formula & symmetry & case & theory & result \\
\hline
lithium niobate-type zinc metagermanate & - & Sn_Ge center, 1 in every 8 substituted & GGA-PBEsol & substitution energy 0.2 eV \\
Ca4Mg6ZnIn3 & P1, triclinic & - & GGA-PBEsol & energy of formation -0.2 eV/atom \\
Sr2FeO3F & I4mm & - & vdW-DF2 & calculated widest gap near the Fermi level 0.926 eV; calculated gap between filled and empty levels 0.926 eV \\
Hf5Rh4Zn & P4/mmm, tetragonal & Zr_Hf center (site 1 of 3), 1 in every 20 substituted & GGA-PBEsol & density of states within about 0.4 eV of the Fermi level 0.746 states/eV per atom \\